Calculated properties

compound, case, functional, remark, quadrupole coupling C_Q of ⁷¹Ga [MHz], field-gradient asymmetry η
amorphous Ga-Zn mixed oxide with a molar Ga-to-Zn ratio of 1:2, "Ga atom (with a share of the trapped electrons; neighbours O at 1.83, 1.85 and 1.88 Å; nearest metal Zn at 2.70 Å; 1.62 Å from the defect) at an O vacancy (charge 0; the missing O was bonded to 1 Ga and 2 Zn; nearest metals Zn at 1.6 Å, Zn at 1.6 Å, Ga at 1.6 Å, Zn at 3.3 Å and Zn at 3.4 Å)", HSE06 on r2SCAN geometries, "such values missed their lab check; a learned potential made the glass; the sign means little, as η is near 1", -5.7, 0.99